Simulation summary

## clean TiN (100) facet, bis(tert-butylimido)bis(dimethylamido)molybdenum adsorbed on a full inhibitor layer of acetic acid (bound by AcOH → C2H3O2* + ½ H2; 5.6 per nm²), less one molecule per cell,, surface cell area 1.78 nm², p = 10 Pa
transition-state theory on rev-vdW-DF2//r2SCAN+rVV10 results
remark: not checked against measurements; with estimated vibrations
log₁₀ of the equilibrium fractional surface coverage of the undissociated molecule at 250 °C, reactions excluded: -7.6

## gas-phase reaction Si(hmds)(OMe)3 → Si(OMe)3 + hmds, hmds: bis(trimethylsilyl)amido
r2SCAN-D4//PBE0-D3(BJ) results
remark: not checked against measurements
BDE at 298 K: 468.5 kJ mol⁻¹

## TiAlN2 (space group I4_1/amd), point defect O_i, O on the N site with the host atom pushed off it, p(H2O) = p(H2) = 1 bar, assuming no compound formation
PBEsol on rescaled r2SCAN geometries results
remark: not checked against measurements
base-10 logarithm of the solid solubility of oxygen at 100 °C in atoms per matrix atom: -42.7
base-10 logarithm of the solid solubility of oxygen at 400 °C in atoms per matrix atom: -24.6
base-10 logarithm of the solid solubility of oxygen at 800 °C in atoms per matrix atom: -16.1

## Mo(NH2)(HF)F2 on β-Mo2N(001) with both Mo and N atoms in the terminating layer
rev-vdW-DF2 results
remark: this method missed its lab check; some starts fell apart, so it may be short-lived
energy of formation from Mo(s), HF(g), NH3(g) and H2(g): -3.52 eV

## Pt adatom on freestanding monolayer buckled arsenene
rev-vdW-DF2 results
remark: the same atoms are lower as another defect; depends on the cell's size; not checked against measurements
binding energy of the free neutral atom to the sheet (positive if bound): 4.06 eV

## AlP (space group F-43m), extrinsic stacking fault on (111)
r2SCAN results
remark: not checked against measurements
fault energy per unit area: 19.2 mJ/m²
unrelaxed fault energy: 20.1 mJ/m²

## gas-phase dissociation Rh(EtCp)2 → Rh(EtCp) + EtCp
B2GP-PLYP-D3(BJ)//ωB97X-D3(BJ) results
remark: not checked against measurements
bond dissociation energy (BDE) at 0 K: 4.26 eV

## reaction CBrI3(g) + e⁻ → CBrI2⁻(g) + I(g)
CCSD(T)//ωB97X-D3(BJ) results
remark: not checked against measurements
thermochemical threshold at 0 K: -0.86 eV

## Si(100)-(2×1):Cl with one Cl on each dimer atom, etch step (*Si)SiCl3 + Cl(g) → *Si• + SiCl4(g) (Cl• breaking the last Si-Si back bond; once the site has reacted with 2 Cl2), 1.18 nm² surface cell
rev-vdW-DF2//r2SCAN+rVV10 results
remark: not checked against measurements; includes the strain of a crowded layer; without the halogen atom's spin-orbit coupling
initial-state adsorption energy E_ads (negative values indicate binding): -0.48 eV
net reaction energy including product desorption, relative to the separated reactants: -4.28 eV

## Ti5Si3 (space group P6_3/mcm), orientation-averaged, single crystal, diffuse surface scattering (p = 0)
RPBE + a Boltzmann size-effect model results
remark: not checked against measurements; its bulk resistivity comes from a calculation that missed its lab check
resistivity of a 5 nm wide square wire at 295 K: 101 μΩ·cm
resistivity of a 10 nm wide square wire at 295 K: 76.4 μΩ·cm
resistivity of a 20 nm wide square wire at 295 K: 64.8 μΩ·cm
resistivity of a 50 nm wide square wire at 295 K: 58.4 μΩ·cm

## TiSi2 (space group Fddd), random distribution of interstitial hydrogen, defect-to-lattice-site ratio 6.2:100
PBEsol results
typical spacing from one hydrogen atom to the closest other hydrogen atom: 3.10 Å
typical d_NN(H→Ti): 1.82 Å
typical d_NN(H→Si): 1.79 Å
typical spacing from one titanium atom to the closest other titanium atom: 3.18 Å
typical d_NN(Ti→Si): 2.53 Å
typical spacing from one silicon atom to the closest other silicon atom: 2.51 Å

## Os (space group P6_3/mmc), unsupported nanowire of diameter 1.16 nm with its axis along [10-10], made, 36-atom repeat unit, axial transport at 300 K
RPBE on rescaled r2SCAN geometries results
remark: not checked against measurements; functionals differ widely on its moments
Sharvin conductance: 8.77 G₀
ballistic electrical conductance divided by cross-section area: 0.627 ×10¹⁵ S/m²
ballistic conductance per unit area relative to bulk: 0.561
σ/σ_bulk in the constant relaxation time approximation with τ = τ_bulk: 0.156
percentage of ballistic conductance carried by majority-spin electrons: 53 %